DFT results

r2SCAN+rVV10 with PBEsol's Born charges and ε∞ gives BaTiO3 (perovskite, 8 f.u.) with Sc-for-Ti substitution (×1) and interstitial H (×1) (0 K clamped monodomain response, lowest-energy atomic arrangement found, zero-stress geometry in P1, axes a_pc ≤ b_pc ≤ c_pc) (remark: this method missed its lab check; functionals disagree over twofold along one direction; the cell is polar, so this may be a frozen ferroelectric's response) a minimum eigenvalue of the total (electronic + ionic) dielectric tensor of 28.6, an intermediate principal static dielectric constant of 41.1 and a largest principal static dielectric constant of 62.5.
PBEsol predicts that BaZrO3 (perovskite, 8 f.u. cell, 1 Y in place of Zr, 1 F in place of O) (lowest-energy config. found, zero-stress cell, s.g. Cm, pc axes a ≤ b ≤ c, monodomain, const. strain, 0 K) (remark: the same calculation in r2SCAN+rVV10 missed its lab check; the cell is polar, so this may be a frozen ferroelectric's response) has a minimum eigenvalue of the total (electronic + ionic) dielectric tensor of 41.6, an intermediate principal static dielectric constant of 52.3 and a largest principal static dielectric constant of 54.3.